According to G₀W₀@r2SCAN, GeNb<sub>2</sub>O<sub>6</sub> [C2/c, #15] has an electron complexity factor (G0W0) of 3.8, an electron effective mass m* from single-shot GW along the axis of smallest mass of 1.37 m_e, a G0W0 electron effective mass along the heaviest direction of 2.02 m_e, an assured electron complexity factor (G0W0) of 3.8 and an assured G0W0 electron DOS effective mass of 4.02 m_e.
At the G₀W₀@r2SCAN level, AgAlGeSe<sub>4</sub> [I-4, #82] shows an electron complexity factor (G0W0) of 1, an electron effective mass m* from single-shot GW along the axis of smallest mass of 0.21 m_e, a G0W0 electron effective mass along the heaviest direction of 0.34 m_e, an assured electron complexity factor (G0W0) of 1 and an assured G0W0 electron DOS effective mass of 0.22 m_e.